Simulation summary

A neutral Pd antisite on the Pt site (7-fold site) in monoclinic SrCa2Pt8Pd (space group No. 12) (36-atom cell) was studied in GAM, where its electronic density of states near the Fermi level (within about 0.4 eV) equals 0.630 states/eV per atom.

Within MS-PBEl, the (0 0 1) surface plane of monoclinic calcium metavanadate (space group No. 15) (8.3 Å film) is found to have an E_vac − E_CBM of 3.81 eV.

Within r²SCAN, the (0 1 0) surface plane of monoclinic MgTi5N6 (space group No. 12) (4.5 Å film) (remark: doubtful) is found to have an electronic density of states near the Fermi level (within about 0.2 eV) of 0.293 states/eV per atom.

Within r²SCAN, the (100) surface of CaTl2Br4 (space group C2/m) (12.2 Å film) is found to have a valence band maximum below the vacuum level of 6.50 eV.

Within HSE06+D3(BJ), a two-dimensional structure of monoclinic ordered Hf0.75Zr0.25Se0.25Te1.75 (space group No. 8) (1 layer) (remark: doubtful) is found to have an E_vac − E_CBM of 4.67 eV.

Within GGA-PBEsol, an Ir atom occupying a Ru lattice site in trigonal Ba3SrRu2O9 (space group No. 164) (1 in 6) (remark: doubtful) is found to have an a of 5.812 Å, a c-axis length of 7.391 Å, an average of the 6 shortest interatomic distances from the doping site of 1.948 Å and a ΔV/V (per-atom volumes) of 2.105 %.

Within r²SCAN, tetragonal La2Pt2Mg (space group No. 127) is found to have a ΔHf of -1.07 eV per atom.

The (110) surface of ZrPbO4 (space group I41md) (12.3 Å film) was studied in r²SCAN, where its valence band maximum below the vacuum level equals 7.92 eV.

Within SevenNet-l3i5 (machine-learned potential), a neutral native Nb interstitial in trigonal ordered Na0.5Li0.5NbSe2 (space group No. 164) (32-atom cell, from the pure elements) is found to have a defect formation enthalpy ΔHf of 2.47 eV.

cubic HfTaAl4 (space group No. 216) was studied in HSE, where its electronic density of states near the Fermi level (within about 0.4 eV) equals 0.360 states/eV per atom.

Within PET-OMat-S (machine-learned potential), cubic ordered Na0.125Li0.875 (space group No. 229) is found to have a polycrystalline shear modulus in the Voigt-Reuss-Hill approximation of 4.15 GPa, a Hill-averaged Young's modulus of 11.17 GPa, a single-crystal elastic constant C11 of 13.39 GPa, a single-crystal elastic constant C12 of 11.60 GPa, a single-crystal elastic constant C44 of 9.93 GPa and a maximum zone-centre phonon frequency ω_max of the modelled cell of 299.6 cm-1.

Neutral H in an interstitial position in tetragonal ZrIn3 (space group No. 139) (36-atom cell, In-rich) was studied in r²SCAN, where its defect formation enthalpy ΔHf equals 0.36 eV.

Within HSEsol, the (0 0 1) surface plane of tetragonal Ti6C2O (space group No. 136) (13.7 Å film) (remark: doubtful: it includes the strain energy of another functional's geometry) is found to have a surface energy σ of 3.54 J/m^2.

Within r²SCAN, the (0 0 1) surface plane of orthorhombic YWN3 (space group No. 63) (9.0 Å film) is found to have a calculated Eg (direct) of 1.782 eV.

A neutral Al vacancy defect (site 1 of 2) in orthorhombic ordered Al2Ge0.5Si0.5O5 (space group No. 38) (48-atom cell) was studied in r²SCAN, where its largest single-site spin moment (m_max) equals 0.685 μ_B.

tetragonal TlAlPo2 (space group No. 140) was studied in rMS-RPBEl, where its ΔHf equals -0.23 eV per atom.